Compound & Space group & Case & Method & Remark & Result \\
\hline
h-BN & P63/mmc & C on B's site next to interstitial H, at the measured lattice, charge +1, spin 1/2, about C3v symmetry, nucleus: N with 1 C at 1.43 Å and 2 B at 1.47 Å, 2.03 Å from the atom with the most spin, mean of 3 alike & DD-PBE0 on HSE06 geometries & this charge is never the stable one & ¹⁴N Fermi contact hyperfine constant 10.9 MHz; dipolar hyperfine coupling T of ¹⁴N (A∥ = A$_{iso}$ + 2T) 8.89 MHz; quadrupolar coupling constant C$_Q$ for nitrogen-14 2.66 MHz; spin density integrated over the atom's Voronoi cell 0.158 electrons \\
aluminium nitride (AlN) & - & carbon–scandium defect pair (C$_{N}$–Sc$_{Al}$), charge 0, spin 1/2, about C3v symmetry, nucleus: N with 4 Al at 1.88 to 1.90 Å, 3.16 Å from the atom with the most spin, mean of 6 alike & DD-PBE0 on HSE06 geometries & - & ¹⁴N Fermi contact hyperfine constant -0.41 MHz; dipolar hyperfine coupling T of ¹⁴N (A∥ = A$_{iso}$ + 2T) 0.11 MHz; quadrupolar coupling constant C$_Q$ for nitrogen-14 -0.27 MHz; spin density integrated over the atom's Voronoi cell 0.000 electrons \\
gallium(III) nitride (GaN) & - & phosphorus–phosphorus defect pair (P$_{N}$–P$_{N}$), charge +1, spin 1/2, about Cs symmetry, nucleus: N with 4 Ga at 1.92 to 1.96 Å, 3.3 Å from the atom with the most spin, mean of 2 alike & hybrid DFT (HSE06) & this charge is never the stable one & ¹⁴N Fermi contact hyperfine constant 8.12 MHz; dipolar hyperfine coupling T of ¹⁴N (A∥ = A$_{iso}$ + 2T) 3.07 MHz; quadrupolar coupling constant C$_Q$ for nitrogen-14 0.25 MHz; quadrupolar asymmetry parameter η$_Q$ 0.53; spin density integrated over the atom's Voronoi cell 0.059 electrons; s-orbital spin population in the atom's PAW sphere 0.004 electrons \\
beta-trisilicon tetranitride & P6$_3$/m & magnesium–phosphorus defect pair (Mg$_{Si}$–P$_{Si}$), charge 0, spin 1/2, about C1 symmetry, nucleus: N with 3 Si at 1.74 to 1.77 Å, 2.81 Å from the atom with the most spin & r2SCAN on HSE06 geometries & in a test radical the isotropic part was over 25% off the all-electron value & ¹⁴N Fermi contact hyperfine constant 9.61 MHz; dipolar hyperfine coupling T of ¹⁴N (A∥ = A$_{iso}$ + 2T) 6.60 MHz \\
disilicon dinitride oxide (Si$_2$N$_2$O) & Cmc2$_1$ & silicon-site scandium (Sc$_{Si}$), charge 0, spin 1/2, about C1 symmetry, nucleus: N with 2 Si at 1.66 to 1.68 Å and 1 Sc at 1.99 Å, 3.04 Å from the atom with the most spin & r2SCAN on HSE06 geometries & in a test radical the isotropic part was over 25% off the all-electron value & ¹⁴N Fermi contact hyperfine constant 7.01 MHz; dipolar hyperfine coupling T of ¹⁴N (A∥ = A$_{iso}$ + 2T) 3.05 MHz \\
hafnium zirconate (HfZrO$_4$) & Pc & aluminum–nitrogen defect pair (Al$_{Zr}$–N$_{O}$), polar orthorhombic phase, Hf and Zr in alternate (001) planes, charge +1, spin 1/2, on the O site with 1 Hf and 2 Zr at a mean 2.11 Å, about C1 symmetry, nucleus: N with 1 O at 1.41 Å, 1 Al at 1.93 Å and 1 Hf at 2.34 Å, part of the defect and with the most spin & hybrid DFT (HSE06) & - & ¹⁴N Fermi contact hyperfine constant 33.3 MHz; dipolar hyperfine coupling T of ¹⁴N (A∥ = A$_{iso}$ + 2T) 42.2 MHz; quadrupolar coupling constant C$_Q$ for nitrogen-14 -6.72 MHz; quadrupolar asymmetry parameter η$_Q$ 0.62; spin density integrated over the atom's Voronoi cell 0.816 electrons; s-orbital spin population in the atom's PAW sphere 0.022 electrons \\
monoclinic hafnium dioxide & - & nitrogen–lithium defect pair (N$_{O}$–Li$_{i}$), charge +1, spin 1/2, on the O site with 3 Hf at a mean 2.08 Å, about C1 symmetry, nucleus: N with 1 Li at 2.11 Å and 3 Hf at 2.14 to 2.22 Å, part of the defect and with the most spin & hybrid DFT (HSE06) & this charge is never the stable one & ¹⁴N Fermi contact hyperfine constant 18.8 MHz; dipolar hyperfine coupling T of ¹⁴N (A∥ = A$_{iso}$ + 2T) 36.8 MHz; quadrupolar coupling constant C$_Q$ for nitrogen-14 6.30 MHz; quadrupolar asymmetry parameter η$_Q$ 0.08; spin density integrated over the atom's Voronoi cell 0.844 electrons; s-orbital spin population in the atom's PAW sphere 0.017 electrons \\
beta-Ga2O3 & C2/m & Ca on Ga's site next to N on O's site, charge +3, spin 1/2, on the O site with 3 Ga at a mean 1.91 Å and the Ga site with 6 O at a mean 2.00 Å, about C1 symmetry, nucleus: N with 2 O at 1.33 to 1.36 Å and 1 Ga at 2.24 Å, part of the defect and with the most spin & r2SCAN on HSE06 geometries & in a test radical the isotropic part was over 25% off the all-electron value & ¹⁴N Fermi contact hyperfine constant 58.5 MHz; dipolar hyperfine coupling T of ¹⁴N (A∥ = A$_{iso}$ + 2T) 38.7 MHz \\